[transition-state theory on optB88-vdW//r2SCAN+rVV10] bare C54-TiSi2(001), H2 adsorbed on a full inhibitor layer of trimethoxy(propyl)silane (bound by Si(nPr)(OMe)3 → SiC5H13O2* + CH3O*; 1.3 per nm²), 1.57 nm² cell, gas at 10 Pa (remark: r2SCAN+rVV10 missed its lab check on layers' densities and losses; the slab has a lower form): lg θ_eq for molecular adsorption at 250 °C, with no reactions considered = -7.1
[transition-state theory on rev-vdW-DF2//r2SCAN+rVV10] clean Ru(0001) surface, H2O adsorbed on a full inhibitor layer of 1-hexyne (bound by BuCCH → C6H9* + ½ H2; 6.3 per nm²), supercell area 1.57 nm², p_gas = 10 Pa (remark: r2SCAN+rVV10 missed its lab check on layers' densities and losses): lg θ_eq for molecular adsorption at 250 °C, with no reactions considered = -8.3
[transition-state theory on optB88-vdW//r2SCAN+rVV10] amorphous MoO3 with 4.1 OH per nm² (a model of molybdenum's native oxide), carrying the product of O-H* + Ru(acac)2(CO)2 → O-Ru(acac)(CO)2* + Hacac, H2 adsorbed, 1.46 nm² cell, gas at 10 Pa (remark: not checked against measurements; one patch of a glass that a learned potential made; the precursor's own reaction is doubtful): lg θ_eq for molecular adsorption at 250 °C, with no reactions considered = -7.6
[transition-state theory on rev-vdW-DF2//r2SCAN+rVV10] clean Ta(110) surface, tricarbonyl(trimethylenemethane)ruthenium adsorbed, supercell area 1.23 nm², p_gas = 10 Pa (remark: this method missed its lab check on desorption; the adsorbed molecule has a nearly broken bond): lg θ_eq for molecular adsorption at 250 °C, with no reactions considered = 0.0